DFT results

r²SCAN predicts that an O atom (bonded to 3 Ga; 2.58 Å from the defect) at an O vacancy (charge 0; the missing O was bonded to 3 Ga; nearest metals Ga at 1.4 Å, Ga at 1.7 Å, Ga at 2.3 Å, Ga at 3.0 Å and Ga at 3.6 Å) in Ga2O3 in the amorphous state (remark: not checked against measurements; a learned potential made the glass; with the core hole its sign may differ) has an O 1s binding energy shift in the initial-state approximation, relative to the O mean in the pristine film of 0.17 eV and an O 1s binding energy shift without final-state effects, relative to the same atom in the absence of the defect of -0.21 eV.

HSE predicts that the vacancy-arsenic pair (V_Si–As_Si) in 4H-silicon carbide in P6_3mc, no. 186 (Si h site and Si k site, spin polarization 2 μB at q=+1, 3 μB at q=0, metastable atomic arrangement at q=+1) (remark: the same atoms are lower as another defect; may be a broken-symmetry spin state; the spin is unsure) has a total mass-weighted distortion ΔQ (+1/0) of 0.86 amu^½ Å and a maximum atomic displacement between charge states +1 and 0 of 0.12 angstrom.

HSE06 ΔSCF on r2SCAN+rVV10 geometries gives a C atom (bonded to 3 H and Hf) of intact adsorbed Hf(MeCp)2Me(OMe) on amorphous SiO2 bearing 4.1 fluorine atoms per square nanometer (surface coverage 0.69 nm⁻²) (remark: not checked against measurements; one small patch, and a learned potential made the glass; the surface is metastable, as it has a lower form; partly dissociated, with a bond stretched by over 18%) a core-level C 1s binding-energy shift (relative to C bonded to 3 H and Hf in gaseous Hf(MeCp)2Me(OMe)) of 0.35 eV.

rev-vdW-DF2 gives the surface reaction NH2_ads + O_ads → NH_ads + OH_ads on Si-terminated Mo5Si3(110) (remark: this method missed its lab check) an energy barrier measured from the isolated adsorbed reactants of 1.89 eV.

rev-vdW-DF2 gives NiN* → Ni* + N* on Al-terminated NiAl(100) a stretched Ni-N bond length in the TS geometry (bond breaking) of 2.02 angstrom, an absolute value of the transition-state imaginary frequency, frozen slab of 129 cm^-1, a net Bader charge of the adsorbate at the transition state of -3.00 e and a ZPE correction to the forward barrier of -0.03 eV.

r²SCAN predicts that an V atom inserted into amorphous Ru50Ti50 (inserted into the largest voids, then relaxed, average over sites) (remark: this method missed its lab check; a learned potential made the glass; other atoms move most in some hops; single hops understate the barrier to diffusion) has a minimum single-hop barrier of 1.09 eV.

rev-vdW-DF2 gives the reaction Al(CH3)* → Al* + CH3* on Al-terminated Al3Ta(110) precovered with 17.2 Al per nm² (slab cell with a surface area of 1.4 nm²) (remark: this method missed its lab check on clean surfaces' barriers; the saddle has no imaginary mode on a rigid slab) an activation energy from the adsorbed reactant of 0.75 eV and a change in transition-state energy from the clean surface, with both energies relative to the gas of 0.05 eV.

RPBE on rescaled r2SCAN geometries predicts that the V_Al–N complex in Ti2AlC in P6_3/mmc, no. 194 (remark: not checked against measurements) has a log₁₀(N_vac/N_host) for a trapped N fraction of 0.5 at T = 100 °C of -3.7, a log₁₀(N_vac/N_host) for a trapped N fraction of 0.5 at T = 400 °C of -2.6 and a log₁₀(N_vac/N_host) for a trapped N fraction of 0.5 at T = 800 °C of -2.2.

r2SCAN molecular dynamics predicts that one impact of a neutral 75 eV Ar atom on fluorinated m-HfO2(-111) (18.3 F/nm²) (incident along the normal, aimed at a point 0.1 Å from the middle of the widest gap between the top atoms, on a line that passes 1.73 Å from F 1.0 Å above the top and 1.85 Å from F 0.3 Å above the top, slab at 0 K) (remark: one trajectory, not a mean) has a maximum F recoil energy in the slab of 15.70 eV.

r2SCAN+rVV10 predicts that a C atom (bonded to 3 H and C) of intact adsorbed Si(nPr)(OMe)3 on O(2×2)/Ru(0001) surface with hcp-site O at 1/4 ML coverage (surface coverage 0.57 nm⁻²) has a length of the C–H bond of 1.09 angstrom, a r(C-C) of 1.52 angstrom and a height along the surface normal, measured from the adsorbate-free slab's topmost heavy atom of 2.7 angstrom.

TASK gives an In vacancy with added 3 H near the interface of amorphous HfO2 on amorphous In2O3 (3.0 Å into the amorphous In2O3 from interface 1) (remark: one site in one model; a metastable level in HSE06; the glass itself may hold the carrier; includes a wider rearrangement of the stack; an unsure charge correction; the same calculation in HSE06 missed its lab check) a +6/+4 trap level above the valence band edge of amorphous In2O3 of 0.99 eV.

HSE gives a Ga vacancy near the interface of HfO2 on GaN(0001) (6.1 Å into the GaN from interface 1, the Ga face, (0001), of GaN against HfO2, at a site bonded to 4 N) (remark: one site in one model) a total spin magnetic moment (q = -1) of 2 Bohr magnetons, a minimum N–N distance across the vacancy (q = -1) of 3.37 angstrom and a largest atomic Hirshfeld spin population, on N, charge state -1 of 0.74 Bohr magnetons.

r2SCAN+rVV10 gives the ligand transfer Cl* + Zn(C2H5)2 → C2H5* + ZnCl(C2H5), which hands C2H5 to a top Mg atom (originally bonded to 5 Cl) on MgCl2 surface with (10-14) orientation (1.56 nm² slab cell) (remark: the product has a lower form) a d(C–Mg) of the new bond in the product of 2.11 angstrom.

HSE gives P on Zn's site in ZnTe in F-43m (charge +1) (remark: from a small supercell, whose images affect the defect strongly) a separation between the phosphorus atom and each of its 4 nearest tellurium atoms of 2.71 angstrom and a spring constant along the P–Te axis for each of the 4 nearest Te atoms of 2.4 eV/Å².

PBE0-D3(BJ)//ωB97X-D3(BJ) gives the gas-phase ion-pair formation e⁻ + YCp2(SiH3) → YCp(SiH3)⁺ + Cp⁻ + e⁻ (remark: not checked against measurements) a thermochemical threshold at 0 K of 8.37 eV.

HSE06 on r2SCAN geometries gives an O atom (bonded to 1 Ga and 3 Zn; 2.85 Å from the defect) at an O vacancy with one H 3.4 Å away (charge -1; as H on metal; the missing O was bonded to 1 Ga and 2 Zn; the metals nearest to the vacant site are Zn at 1.6 Å, Zn at 1.7 Å, Zn at 2.1 Å, Zn at 2.2 Å and Zn at 3.3 Å) in amorphous oxide with a metal composition of In:Ga:Zn = 1:1:4 (remark: such values missed their lab check; a learned potential made the glass; it may ionize in a larger cell; metals trap two of the electrons, and in HSE06 such forms are almost never as stable as charge +1; includes a lasting rearrangement of the glass) a C_Q(¹⁷O) of 2.43 MHz.